First-principles data

Calculations on the (210) surface of Sr2BN2F (Pnma) (ending in N over F, from the bulk band edges) with r2SCAN yield an ionization potential of 4.01 eV.
With HSE06, we obtain for the (101) surface of Sr2CoN2 (I4/mmm) (ending in Sr over N, from the bulk band edges) an ionization potential of 2.69 eV.